{"compound": "amorphous La90Zr10 oxide", "method": "r2SCAN+rVV10", "remark": "a learned potential made the glass", "high-frequency dielectric constant": 4.27, "static relative permittivity": 26.2}
{"compound": "amorphous SiCaZrBOx (Si:Ca:Zr:B = 55:20:17:8)", "method": "r2SCAN+rVV10", "remark": "a learned potential made the glass", "high-frequency dielectric constant": 2.70, "static relative permittivity": 7.93}
{"compound": "amorphous Ga26Sb20Te54", "method": "r2SCAN+rVV10", "remark": "a learned potential made the glass", "high-frequency dielectric constant": 14.2, "static relative permittivity": 29.1}
{"compound": "amorphous Si54Mg46 oxynitride with 38% N", "method": "r2SCAN+rVV10", "remark": "a learned potential made the glass", "high-frequency dielectric constant": 3.12, "static relative permittivity": 9.11}
{"compound": "amorphous TiBiOx (Ti:Bi = 55:45)", "method": "r2SCAN+rVV10", "remark": "a learned potential made the glass", "high-frequency dielectric constant": 5.43, "static relative permittivity": 33.1}
{"compound": "amorphous Sb31Ge7S50Se12", "method": "r2SCAN+rVV10", "remark": "a learned potential made the glass", "high-frequency dielectric constant": 7.30, "static relative permittivity": 17.1}
{"compound": "amorphous Hf-Lu-Al-O-N (cation ratio Hf:Lu:Al = 50:38:12, N/(N+O) = 0.5)", "method": "r2SCAN+rVV10", "remark": "a learned potential made the glass", "high-frequency dielectric constant": 5.46, "static relative permittivity": 21.6}
{"compound": "amorphous SnSiZnOx (Sn:Si:Zn = 52:26:22)", "method": "r2SCAN+rVV10", "remark": "a learned potential made the glass", "high-frequency dielectric constant": 3.57, "static relative permittivity": 11.6}
{"compound": "amorphous ZrHfNbAlOx (Zr:Hf:Nb:Al = 36:26:23:15)", "method": "r2SCAN+rVV10", "remark": "a learned potential made the glass", "high-frequency dielectric constant": 4.45, "static relative permittivity": 20.6}
{"compound": "amorphous Si0.585N0.415:H (35 at.% H, density 2.098 g/cm³)", "method": "r2SCAN+rVV10", "remark": "a learned potential made the glass", "high-frequency dielectric constant": 4.84, "static relative permittivity": 7.94}
{"compound": "amorphous Ge–Si–Se–S (14 at.% Ge, 20 at.% Si, 50 at.% Se and 16 at.% S)", "method": "r2SCAN+rVV10", "remark": "a learned potential made the glass", "high-frequency dielectric constant": 4.86, "static relative permittivity": 6.86}
{"compound": "amorphous SiBaOx (Si:Ba = 71:29)", "method": "r2SCAN+rVV10", "remark": "a learned potential made the glass", "high-frequency dielectric constant": 2.55, "static relative permittivity": 8.12}